| crystal | space group | system | theory | remark | result |
|---|---|---|---|---|---|
| aluminium phosphide (AlP) | #136 | - | GGA-PBEsol | without LO-TO splitting | highest-frequency Γ mode without LO–TO splitting 460 cm^-1 |
| Rb2InBiI6 | R3 | - | optB88-vdW | - | m_e* 0.33 m_e |
| Ag2TeI4 | #87 | +1.6% biaxial strain parallel to (100) | SOGGA11-X | - | calculated band gap E_g 4.05 eV |
| Rb2MgZnF6 | Fm-3m | - | GGA-PBEsol | without LO-TO splitting | highest-frequency Γ mode without LO–TO splitting 478 cm^-1 |